Computed values

At the harmonic transition-state theory on optB88-vdW//rev-vdW-DF2 level, the reaction HCOOH* → CHOH* + O* on Mo(110) precovered with 7.1 CO per nm² (1.12 nm² cell) (remark: the same calculation in rev-vdW-DF2 missed its lab check on clean surfaces' barriers; the barrier may be far too high, as the top wasn't joined to the reactant; no saddle, as the path falls straight to the products) shows a log10 of the forward rate constant in s⁻¹ at 200 °C of 10.7, a log10 of the forward rate constant in s⁻¹ at 300 °C of 11.2, a log10 of the forward rate constant in s⁻¹ at 400 °C of 11.5 and a log10 of the reverse rate constant in s⁻¹ at 300 °C, per site at unit coverages of 1.9.

According to harmonic transition-state theory on optB88-vdW//rev-vdW-DF2, the reaction NiCp(NO)* → Ni(cyclo[CCHCHCHCH])(NO)* + H* on Ni/Si-terminated NiSi(111) precovered with 5.2 Cl per nm² (1.16 nm² cell) (remark: the same calculation in rev-vdW-DF2 missed its lab check on clean surfaces' barriers; the layer rearranges into a higher form than its reference, and a lower one may exist; the barrier may be too high, as the path starts above the reactants' lowest state; the search may have missed a lower arrangement of the layer; may be too fast, as any rise to the separated fragments isn't counted) has a log10 of the forward rate constant in s⁻¹ at 200 °C of -10.8, a log10 of the forward rate constant in s⁻¹ at 300 °C of -6.5 and a log10 of the forward rate constant in s⁻¹ at 400 °C of -3.6.

According to harmonic transition-state theory on RPBE//rev-vdW-DF2, N2H4* → NH2NH* + H* on Ir(111) precovered with 7.8 CO/nm² (slab cell with a surface area of 1.03 nm²) (remark: the layer rearranges into a higher form than its reference, and a lower one may exist) has a log10 of the forward rate constant in s⁻¹ at 200 °C of 6.2, a log10 of the forward rate constant in s⁻¹ at 300 °C of 7.4, a log10 of the forward rate constant in s⁻¹ at 400 °C of 8.3 and a log10 of the reverse rate constant in s⁻¹ at 300 °C, per site at unit coverages of 6.3.

At the harmonic transition-state theory on rev-vdW-DF2 level, CCHCHCHCCHCHC* dissociation to CCHCHCCCHCHC* + H* at the (111) surface of platinum (remark: this method missed its lab check on barriers) shows a log10 of the forward rate constant in s⁻¹ at 200 °C of 7.1, a log10 of the forward rate constant in s⁻¹ at 300 °C of 8.2, a log10 of the forward rate constant in s⁻¹ at 400 °C of 9.0 and a log10 of the reverse rate constant in s⁻¹ at 300 °C, per site at unit coverages of 6.8.

According to harmonic transition-state theory on optB88-vdW//rev-vdW-DF2, SiH2CH3(ads) → CH3(ads) + SiH2(ads) on mixed-terminated (Si/Ti) Ti5Si3(0001) (remark: the same calculation in rev-vdW-DF2 missed its lab check on barriers; the program warned about an electronic state) has a log10 of the forward rate constant in s⁻¹ at 200 °C of -1.1, a log10 of the forward rate constant in s⁻¹ at 300 °C of 1.6, a log10 of the forward rate constant in s⁻¹ at 400 °C of 3.4 and a log10 of the reverse rate constant in s⁻¹ at 300 °C, per site at unit coverages of 0.4.

According to harmonic transition-state theory on RPBE//rev-vdW-DF2, the reaction Co(acac)3* → Co(acac)2* + acac* on Co/Si-terminated CoSi(100) precovered with 2.6 CH3 per nm² (1.56 nm² cell, acac: acetylacetonate) (remark: the surface itself rearranges; DFT didn't follow the whole path; an earlier saddle may be higher; may be too fast, as any rise to the separated fragments isn't counted; the reactant is unbound in this method, so this means little) has a log10 of the forward rate constant in s⁻¹ at 200 °C of -1.3, a log10 of the forward rate constant in s⁻¹ at 300 °C of 1.1 and a log10 of the forward rate constant in s⁻¹ at 400 °C of 2.7.

According to harmonic transition-state theory on r2SCAN+rVV10//rev-vdW-DF2, the reaction AlH(CH3)2* → Al(CH3)2* + H* on Al/Ni-terminated NiAl(110) precovered with 2.4 acac per nm² (1.64 nm² cell, acac: acetylacetonate) (remark: the same calculation in rev-vdW-DF2 missed its lab check on clean surfaces' barriers; an adsorbed state may be short-lived) has a log10 of the forward rate constant in s⁻¹ at 200 °C of 13.0, a log10 of the forward rate constant in s⁻¹ at 300 °C of 13.1 and a log10 of the forward rate constant in s⁻¹ at 400 °C of 13.1.

According to harmonic transition-state theory on rev-vdW-DF2, the surface reaction cyclo[CCH2CHCHCCHCHCH](ads) → cyclo[CCHCHCHCCHCHCH](ads) + H(ads) on Rh(100) (remark: this method missed its lab check on barriers) has a log10 of the forward rate constant in s⁻¹ at 200 °C of 9.0, a log10 of the forward rate constant in s⁻¹ at 300 °C of 9.7, a log10 of the forward rate constant in s⁻¹ at 400 °C of 10.2 and a log10 of the reverse rate constant in s⁻¹ at 300 °C, per site at unit coverages of 7.1.

According to harmonic transition-state theory on RPBE//rev-vdW-DF2, the reaction H2* → 2 H* on Ni-terminated δ-Ni2Si(100) (axes b < a < c) precovered with 5.7 SiCl per nm² (1.05 nm² cell) has a log10 of the forward rate constant in s⁻¹ at 200 °C of 11.3, a log10 of the forward rate constant in s⁻¹ at 300 °C of 11.6, a log10 of the forward rate constant in s⁻¹ at 400 °C of 11.8, a log10 of the reverse rate constant in s⁻¹ at 300 °C, per site at unit coverages of 10.8 and a log10 γ (reaction probability per gas-phase collision with the surface, no blocking by the layer, 300 °C) of -3.2.

According to harmonic transition-state theory on optB88-vdW//rev-vdW-DF2, the reaction TaF5* + H* -> TaF4* + HF* on aluminum-terminated Al3Ta(110) precovered with 17.2 H/nm² (slab cell with a surface area of 1.4 nm²) (remark: the same calculation in rev-vdW-DF2 missed its lab check on clean surfaces' barriers; the surface itself rearranges; the barrier may be too high, as the path starts above the reactants' lowest state; the layer rearranges into a higher form than its reference, and a lower one may exist; the search may have missed a lower arrangement of the layer; may include a further rebuilding of the surface; only an estimate, as no saddle converged; may be too fast, as any rise to the separated fragments isn't counted) has a log10 of the forward rate constant in s⁻¹ at 200 °C, per site at unit coverages of -33.1, a log10 of the forward rate constant in s⁻¹ at 300 °C, per site at unit coverages of -25.3 and a log10 of the forward rate constant in s⁻¹ at 400 °C, per site at unit coverages of -19.8.

At the harmonic transition-state theory on r2SCAN+rVV10//rev-vdW-DF2 level, the reaction Si3H8* → SiH3SiH2* + SiH3* on Si-terminated MnP-type RhSi(011) (axes b < a < c) precovered with 4.4 CH2CHCH2 per nm² (slab cell with a surface area of 1.58 nm²) (remark: the same calculation in rev-vdW-DF2 missed its lab check on clean surfaces' barriers; no saddle, and the path may rise further) shows a log10 of the forward rate constant in s⁻¹ at 200 °C of -15.6, a log10 of the forward rate constant in s⁻¹ at 300 °C of -10.4, a log10 of the forward rate constant in s⁻¹ at 400 °C of -6.7 and a log10 γ (reaction probability per gas-phase collision with the surface, no blocking by the layer, 300 °C) of -23.1.

According to harmonic transition-state theory on RPBE//rev-vdW-DF2, the reaction AlCpI* → AlI* + (Cp)* on Al/Cu-terminated θ-CuAl2(101) has a log10 of the forward rate constant in s⁻¹ at 200 °C of 11.2, a log10 of the forward rate constant in s⁻¹ at 300 °C of 11.4, a log10 of the forward rate constant in s⁻¹ at 400 °C of 11.6 and a log10 of the reverse rate constant in s⁻¹ at 300 °C, per site at unit coverages of 10.2.

According to harmonic transition-state theory on r2SCAN+rVV10//rev-vdW-DF2, CH3NC(CH3)NC* dissociation to CH2NC(CH3)NC* + H* at the (0001) surface of cobalt (remark: the same calculation in rev-vdW-DF2 missed its lab check on barriers) has a log10 of the forward rate constant in s⁻¹ at 200 °C of 5.4, a log10 of the forward rate constant in s⁻¹ at 300 °C of 6.6, a log10 of the forward rate constant in s⁻¹ at 400 °C of 7.5 and a log10 of the reverse rate constant in s⁻¹ at 300 °C, per site at unit coverages of 4.3.

At the harmonic transition-state theory on RPBE//rev-vdW-DF2 level, surface decomposition of CH3NCH2* to CH2NCH2* + H* on the Al termination of Ni2Al3(10-11) shows a log10 of the forward rate constant in s⁻¹ at 200 °C of 5.6, a log10 of the forward rate constant in s⁻¹ at 300 °C of 6.9, a log10 of the forward rate constant in s⁻¹ at 400 °C of 7.8, a log10 of the reverse rate constant in s⁻¹ at 300 °C, per site at unit coverages of 7.9 and a reactive sticking coefficient at 300 °C (log10) of 0.0.

According to harmonic transition-state theory on optB88-vdW//rev-vdW-DF2, the surface reaction CCHCHCHCHC_ads → CCHCHCCHC_ads + H_ads on RuAl(110), Al/Ru termination (remark: the same calculation in rev-vdW-DF2 missed its lab check on barriers) has a log10 of the forward rate constant in s⁻¹ at 200 °C of 7.2, a log10 of the forward rate constant in s⁻¹ at 300 °C of 8.3, a log10 of the forward rate constant in s⁻¹ at 400 °C of 9.1 and a log10 of the reverse rate constant in s⁻¹ at 300 °C, per site at unit coverages of 7.9.

According to harmonic transition-state theory on optB88-vdW//rev-vdW-DF2, the reaction Mo(CO)6* → Mo(CO)5* + CO* on Si-terminated tetragonal MoSi2(112) precovered with 19.4 Mo per nm² (1.65 nm² cell) (remark: the same calculation in rev-vdW-DF2 missed its lab check on clean surfaces' barriers; an adsorbed state may be short-lived; only an estimate, as no saddle converged; may be too fast, as any rise to the separated fragments isn't counted) has a log10 of the forward rate constant in s⁻¹ at 200 °C of 12.4, a log10 of the forward rate constant in s⁻¹ at 300 °C of 12.4 and a log10 of the forward rate constant in s⁻¹ at 400 °C of 12.4.

At the harmonic transition-state theory on r2SCAN+rVV10//rev-vdW-DF2 level, SiH3F* → SiH2F* + H* on Si-terminated ZrSi2(021) (c < a < b) (remark: the same calculation in rev-vdW-DF2 missed its lab check on barriers; the barrier may be too low, as DFT didn't follow the whole path) shows a log10 of the forward rate constant in s⁻¹ at 200 °C of 10.3, a log10 of the forward rate constant in s⁻¹ at 300 °C of 10.7, a log10 of the forward rate constant in s⁻¹ at 400 °C of 11.0, a log10 of the reverse rate constant in s⁻¹ at 300 °C, per site at unit coverages of -0.5 and a reactive sticking coefficient at 300 °C (log10) of -0.9.

At the harmonic transition-state theory on optB88-vdW//rev-vdW-DF2 level, the reaction Ru(cyclo[C(CH2CH3)CCHCHCH])(dmpd)* → Ru(dmpd)* + cyclo[C(CH2CH3)CCHCHCH]* on Ru(10-15) (dmpd: 2,4-dimethylpentadienyl) (remark: the same calculation in rev-vdW-DF2 missed its lab check on barriers; an adsorbate's ring lies on the surface, and has nearly left its metal) shows a log10 of the forward rate constant in s⁻¹ at 200 °C of 4.8, a log10 of the forward rate constant in s⁻¹ at 300 °C of 6.3 and a log10 of the forward rate constant in s⁻¹ at 400 °C of 7.4.

At the harmonic transition-state theory on rev-vdW-DF2 level, the reaction NiO(tmeda)* → NiO* + tmeda* on Ni(111) (tmeda: tetramethylethylenediamine) (remark: this method missed its lab check on barriers; the saddle has no imaginary mode on a rigid slab; DFT didn't follow the whole path) shows a log10 of the forward rate constant in s⁻¹ at 200 °C of -2.6, a log10 of the forward rate constant in s⁻¹ at 300 °C of 0.2, a log10 of the forward rate constant in s⁻¹ at 400 °C of 2.2 and a log10 of the reverse rate constant in s⁻¹ at 300 °C, per site at unit coverages of 10.2.

At the harmonic transition-state theory on rev-vdW-DF2 level, the dissociation of adsorbed SiClN(CH3)2 to adsorbed N(CH3)2 and SiCl on Sc/Si-terminated ScSi(010) (c < a < b setting) (remark: this method missed its lab check on barriers; further bonds break past the saddle) shows a log10 of the forward rate constant in s⁻¹ at 200 °C of 6.6, a log10 of the forward rate constant in s⁻¹ at 300 °C of 7.7 and a log10 of the forward rate constant in s⁻¹ at 400 °C of 8.5.

At the harmonic transition-state theory on r2SCAN+rVV10//rev-vdW-DF2 level, the surface reaction Hf(NH3)F2_ads → Hf(NH3)F_ads + F_ads on HfN(100), Hf/N termination (remark: the same calculation in rev-vdW-DF2 missed its lab check on barriers) shows a log10 of the forward rate constant in s⁻¹ at 200 °C of -2.5, a log10 of the forward rate constant in s⁻¹ at 300 °C of -0.1, a log10 of the forward rate constant in s⁻¹ at 400 °C of 1.6 and a log10 of the reverse rate constant in s⁻¹ at 300 °C, per site at unit coverages of 8.1.

At the harmonic transition-state theory on RPBE//rev-vdW-DF2 level, *Co(CO)3(NO) decomposition to *Co(CO)3 + *NO over the Si-terminated (111) facet of CoSi2 already covered by 5.4 N adatoms per nm² (slab cell with a surface area of 1.12 nm²) (remark: the surface itself rearranges; the layer rearranges into a higher form than its reference, and a lower one may exist; the layer has a lower arrangement that the search missed; the barrier may be too high, as the path starts above the reactants' lowest state; the saddle has no imaginary mode on a rigid slab; may include a further rebuilding of the surface; the layer is metastable) shows a log10 of the forward rate constant in s⁻¹ at 200 °C of 1.4, a log10 of the forward rate constant in s⁻¹ at 300 °C of 3.3 and a log10 of the forward rate constant in s⁻¹ at 400 °C of 4.6.

At the harmonic transition-state theory on RPBE//rev-vdW-DF2 level, the dissociation of adsorbed SiH3Cl into adsorbed SiH3 and Cl on Br-covered, Si-terminated tetragonal WSi2(112) (6.4 Br nm⁻²) (slab cell with a surface area of 1.24 nm²) (remark: the surface itself rearranges; the layer has a lower arrangement that the search missed; the layer rearranges into a higher form than its reference, and a lower one may exist; the reactant is unbound in this method, so this means little) shows a log10 of the forward rate constant in s⁻¹ at 200 °C of -15.8, a log10 of the forward rate constant in s⁻¹ at 300 °C of -11.1 and a log10 of the forward rate constant in s⁻¹ at 400 °C of -7.7.

According to harmonic transition-state theory on rev-vdW-DF2, the reaction WH2Cp2* → WH2(cyclo[CCHCHCHCH])(Cp)* + H* on W(110) (remark: this method missed its lab check on barriers; an adsorbate's ring lies on the surface, and has nearly left its metal; it probably has a faster way to split) has a log10 of the forward rate constant in s⁻¹ at 200 °C of 6.8, a log10 of the forward rate constant in s⁻¹ at 300 °C of 8.0, a log10 of the forward rate constant in s⁻¹ at 400 °C of 8.8 and a log10 of the reverse rate constant in s⁻¹ at 300 °C, per site at unit coverages of 0.1.

According to harmonic transition-state theory on optB88-vdW//rev-vdW-DF2, the reaction ScCp2Cl* → Sc(cyclo[CCHCHCHCH])CpCl* + H* on Al/Sc-terminated Al3Sc(111) precovered with 5.4 C2H5 per nm² (slab cell with a surface area of 2.03 nm²) (remark: the same calculation in rev-vdW-DF2 missed its lab check on clean surfaces' barriers; the barrier may be too high, as the path starts above the reactants' lowest state; may be too fast, as any rise to the separated fragments isn't counted) has a log10 of the forward rate constant in s⁻¹ at 200 °C of -8.1, a log10 of the forward rate constant in s⁻¹ at 300 °C of -4.5, a log10 of the forward rate constant in s⁻¹ at 400 °C of -1.9 and a log10 γ (reaction probability per gas-phase collision with the surface, no blocking by the layer, 300 °C) of -14.7.

According to harmonic transition-state theory on rev-vdW-DF2, the reaction Pt(CH3)3(Cp)* → Pt(cyclo[CCHCHCHCH])(CH3)3* + H* on Si-terminated PtSi(011) (axes b < a < c) precovered with 3.8 CH3 per nm² (slab cell with a surface area of 1.58 nm²) (remark: this method missed its lab check on clean surfaces' barriers; may be too fast, as any rise to the separated fragments isn't counted) has a log10 of the forward rate constant in s⁻¹ at 200 °C of 4.2, a log10 of the forward rate constant in s⁻¹ at 300 °C of 5.9, a log10 of the forward rate constant in s⁻¹ at 400 °C of 7.2 and a log10 γ (reaction probability per gas-phase collision with the surface, no blocking by the layer, 300 °C) of -0.6.

According to harmonic transition-state theory on r2SCAN+rVV10//rev-vdW-DF2, the cleavage of adsorbed SiI2CH3 into adsorbed SiICH3 and one I adatom on the Si-terminated (021) face of TiSi2 in the C49 structure (lattice constants ordered a < c < b) (remark: the same calculation in rev-vdW-DF2 missed its lab check on barriers; the surface itself rearranges) has a log10 of the forward rate constant in s⁻¹ at 200 °C of 10.0, a log10 of the forward rate constant in s⁻¹ at 300 °C of 10.5, a log10 of the forward rate constant in s⁻¹ at 400 °C of 10.8 and a log10 of the reverse rate constant in s⁻¹ at 300 °C, per site at unit coverages of 2.7.

At the harmonic transition-state theory on RPBE//rev-vdW-DF2 level, the reaction Al(CH3)(Cp)* → Al(Cp)* + CH3* on Al-terminated D023-ZrAl3(110) shows a log10 of the forward rate constant in s⁻¹ at 200 °C of 11.9, a log10 of the forward rate constant in s⁻¹ at 300 °C of 12.0, a log10 of the forward rate constant in s⁻¹ at 400 °C of 12.1 and a log10 of the reverse rate constant in s⁻¹ at 300 °C, per site at unit coverages of 8.6.

At the harmonic transition-state theory on optB88-vdW//rev-vdW-DF2 level, SiH2Cl2* dissociating into SiH2Cl* and Cl* on Ru/Si-terminated RuSi (CsCl type) (110) precovered with 16.5 Ru per square nanometre (slab cell with a surface area of 0.97 nm²) (remark: the same calculation in rev-vdW-DF2 missed its lab check on clean surfaces' barriers; the program warned about an electronic state; an adsorbed state may be short-lived; it may split as it lands; the surface itself rearranges; a lower path, on which other bonds change too, may exist; the path may rise further; only an estimate, as no saddle converged) shows a log10 of the forward rate constant in s⁻¹ at 200 °C of 8.1, a log10 of the forward rate constant in s⁻¹ at 300 °C of 8.9 and a log10 of the forward rate constant in s⁻¹ at 400 °C of 9.6.

At the harmonic transition-state theory on rev-vdW-DF2 level, *SiH3N(CH3)2 decomposition to *N(CH3)2 + *SiH3 over the Si-terminated (10-12) facet of NbSi2 already covered by 16.3 F adatoms per nm² (slab cell with a surface area of 1.53 nm²) (remark: this method missed its lab check on clean surfaces' barriers; the surface itself rearranges; it may split as it lands; the layer has a lower arrangement that the search missed; a structure isn't fully relaxed; the layer rearranges into a higher form than its reference, and a lower one may exist; may include a further rebuilding of the surface; the barrier may be too low, as DFT didn't follow the whole path; may be too fast, as any rise to the separated fragments isn't counted) shows a log10 of the forward rate constant in s⁻¹ at 200 °C of -12.0, a log10 of the forward rate constant in s⁻¹ at 300 °C of -7.8 and a log10 of the forward rate constant in s⁻¹ at 400 °C of -4.8.

At the harmonic transition-state theory on rev-vdW-DF2 level, the reaction TiCpCl3* + Si* → TiCpCl2* + SiCl* on Si-terminated TiSi(210) (axes b < c < a) (remark: this method missed its lab check on barriers; the saddle is only one stage's, and another may be higher; DFT didn't follow the whole path) shows a log10 of the forward rate constant in s⁻¹ at 200 °C, per site at unit coverages of 6.0, a log10 of the forward rate constant in s⁻¹ at 300 °C, per site at unit coverages of 7.1, a log10 of the forward rate constant in s⁻¹ at 400 °C, per site at unit coverages of 7.9 and a log10 of the reverse rate constant in s⁻¹ at 300 °C, per site at unit coverages of 4.9.

According to harmonic transition-state theory on optB88-vdW//rev-vdW-DF2, the reaction Al(CH3)2Cl* → Al(CH3)2* + Cl* on Al-terminated γ-TiAl(110) precovered with 17.5 Al per nm² (slab cell with a surface area of 1.37 nm²) (remark: the same calculation in rev-vdW-DF2 missed its lab check on clean surfaces' barriers; an adsorbed state may be short-lived; may be too fast, as any rise to the separated fragments isn't counted) has a log10 of the forward rate constant in s⁻¹ at 200 °C of 10.4, a log10 of the forward rate constant in s⁻¹ at 300 °C of 11.0 and a log10 of the forward rate constant in s⁻¹ at 400 °C of 11.4.